First-principles data

trigonal RbIrBiO6 (P312) by OFR2 → computed band gap 0.00 eV